Relaxed structures from a DFT study of F at the (11-22)[1-100] symmetric tilt grain boundary in hcp Ru

They can include metastable forms and reference structures, such as a clean host or a free molecule. Learned potentials proposed many of the starting structures, and made any amorphous part.

A bicrystal and its third vector (FRu175), relaxed in r2SCAN:
176
Lattice="9.3673 5.0477 0.0024 0 10.0955 -0.0014 0.0084 -0.0036 25.372" pbc="T T T"
Ru 0.764 2.33 0
Ru 1.58 4.853 0.002
Ru 6.264 4.852 0.004
Ru 0.764 7.376 -0.002
Ru 5.448 7.376 0.001
Ru 1.581 9.9 0.001
Ru 6.264 9.9 0.001
Ru 5.447 12.424 -0.001
Ru 3.917 5.588 1.25
Ru 8.6 5.588 1.248
Ru 3.114 8.113 1.249
Ru 7.795 8.113 1.25
Ru 3.917 10.636 1.248
Ru 8.601 10.637 1.248
Ru 3.111 3.064 1.251
Ru 7.796 13.158 1.25
Ru 1.581 1.251 2.324
Ru 0.762 3.775 2.324
Ru 5.447 3.775 2.326
Ru 1.583 6.297 2.323
Ru 6.267 6.298 2.325
Ru 0.764 8.822 2.324
Ru 5.446 8.823 2.324
Ru 6.265 11.345 2.323
Ru 3.12 4.498 3.508
Ru 7.804 4.496 3.506
Ru 3.908 7.022 3.509
Ru 8.593 7.02 3.504
Ru 3.119 9.543 3.509
Ru 7.804 9.544 3.506
Ru 3.909 12.068 3.503
Ru 8.592 12.07 3.507
Ru 1.563 2.687 4.624
Ru 0.783 5.217 4.621
Ru 5.463 5.217 4.622
Ru 1.564 7.745 4.621
Ru 6.243 7.739 4.623
Ru 0.785 10.265 4.623
Ru 5.466 10.264 4.622
Ru 6.249 12.788 4.623
Ru 3.908 3.429 5.789
Ru 3.122 5.945 5.792
Ru 7.805 5.953 5.781
Ru 3.906 8.478 5.781
Ru 8.591 8.478 5.784
Ru 3.124 11.009 5.78
Ru 7.805 11.002 5.785
Ru 8.591 13.526 5.777
Ru 0.776 1.622 6.897
Ru 1.561 4.14 6.91
Ru 6.25 4.137 6.905
Ru 0.781 6.665 6.906
Ru 5.468 6.663 6.91
Ru 1.562 9.194 6.928
Ru 6.25 9.19 6.906
Ru 5.463 11.715 6.907
Ru 7.806 7.405 8.048
Ru 3.12 2.346 8.081
Ru 3.899 4.875 8.072
Ru 8.586 4.88 8.068
Ru 3.13 7.405 8.064
Ru 3.906 9.928 8.063
Ru 8.593 9.923 8.06
Ru 7.805 12.437 8.069
Ru 0.797 3.085 9.196
Ru 5.465 3.081 9.191
Ru 1.574 5.598 9.184
Ru 6.284 5.601 9.198
Ru 0.777 8.125 9.187
Ru 5.46 8.122 9.181
Ru 1.578 10.647 9.168
Ru 6.23 10.648 9.2
Ru 8.564 6.284 10.309
Ru 7.804 8.838 10.349
Ru 3.091 3.809 10.355
Ru 3.915 6.306 10.355
Ru 3.107 8.844 10.367
Ru 3.916 11.374 10.356
Ru 8.614 11.357 10.371
Ru 7.799 13.872 10.358
Ru 0.763 4.524 11.406
Ru 5.456 4.51 11.444
Ru 1.571 7.034 11.436
Ru 6.26 7.04 11.435
Ru 5.452 9.548 11.435
Ru 6.263 12.08 11.439
Ru 0.822 9.556 11.45
F 1.029 2.016 11.907
Ru 3.96 2.699 12.704
Ru 3.113 5.225 12.667
Ru 7.786 5.24 12.673
Ru 3.932 7.754 12.693
Ru 8.543 7.775 12.72
Ru 3.153 10.269 12.691
Ru 7.773 10.288 12.695
Ru 8.601 12.811 12.687
Ru 1.635 1.967 13.911
Ru 0.792 4.502 13.922
Ru 5.474 4.504 13.934
Ru 1.584 7.023 13.935
Ru 6.274 7.035 13.935
Ru 0.793 9.544 13.922
Ru 5.452 9.552 13.937
Ru 6.27 12.077 13.943
Ru 3.125 3.797 15.001
Ru 3.929 6.308 15.008
Ru 8.605 6.307 15.011
Ru 3.117 8.826 15.017
Ru 7.799 8.839 15.012
Ru 3.927 11.366 15.005
Ru 8.616 11.361 15.007
Ru 7.803 13.885 15.015
Ru 0.807 3.053 16.162
Ru 5.474 3.071 16.195
Ru 1.581 5.589 16.186
Ru 6.272 5.591 16.186
Ru 0.793 8.116 16.193
Ru 5.474 8.114 16.191
Ru 1.584 10.647 16.175
Ru 6.27 10.638 16.194
Ru 3.139 2.351 17.308
Ru 3.917 4.873 17.304
Ru 8.603 4.871 17.305
Ru 3.138 7.396 17.304
Ru 7.825 7.396 17.309
Ru 3.92 9.921 17.307
Ru 8.607 9.916 17.303
Ru 7.823 12.446 17.308
Ru 0.797 1.608 18.463
Ru 1.577 4.134 18.464
Ru 6.266 4.135 18.472
Ru 0.798 6.658 18.468
Ru 5.481 6.655 18.466
Ru 1.581 9.181 18.468
Ru 6.264 9.181 18.468
Ru 5.482 11.704 18.469
Ru 3.923 3.424 19.589
Ru 3.137 5.946 19.59
Ru 7.823 5.947 19.588
Ru 3.923 8.469 19.586
Ru 8.608 8.471 19.587
Ru 3.138 10.995 19.587
Ru 7.822 10.995 19.588
Ru 8.606 13.518 19.587
Ru 1.579 2.685 20.749
Ru 0.799 5.208 20.749
Ru 0.798 10.255 20.746
Ru 5.482 5.208 20.751
Ru 1.579 7.734 20.752
Ru 6.263 7.732 20.752
Ru 5.482 10.256 20.75
Ru 6.262 12.78 20.751
Ru 3.137 4.489 21.867
Ru 7.82 4.489 21.869
Ru 3.925 7.012 21.868
Ru 8.609 7.013 21.867
Ru 3.136 9.537 21.866
Ru 7.821 9.536 21.866
Ru 3.924 12.06 21.864
Ru 8.609 12.059 21.866
Ru 1.598 1.243 23.049
Ru 0.78 3.764 23.048
Ru 1.598 6.29 23.049
Ru 6.282 6.291 23.049
Ru 0.78 8.815 23.05
Ru 5.463 8.814 23.049
Ru 6.282 11.338 23.049
Ru 5.462 3.767 23.051
Ru 3.129 3.058 24.123
Ru 3.932 5.581 24.124
Ru 8.616 5.58 24.124
Ru 3.128 8.105 24.123
Ru 7.812 8.106 24.124
Ru 3.933 10.628 24.121
Ru 8.617 10.628 24.121
Ru 7.811 13.151 24.124
